Calculated properties

Compound; Case; Theory; Remark; Hf 4f7/2 core-level binding energy (CLBE, from the surface's pre-adsorption vacuum level, aligned to one measured peak) [eV]
clean monoclinic HfO₂(001) slab; "surface Hf atom (bonded to 4 O and 2 H; 0.8 Å below the adsorbate-free surface's top heavy atom) beside reacted SiHMe3 (split into C3H9Si (on Hf and O) and H (on Hf)), areal coverage of 0.95 per square nanometer"; HSE06 ΔSCF on r²SCAN+rVV10 geometries; "its lab check passed, but had no case like this; the surface is metastable, as it has a lower form; its calibration, in a metal, may not carry over; other products may be lower; less sure for a transition metal in a compound"; 22.09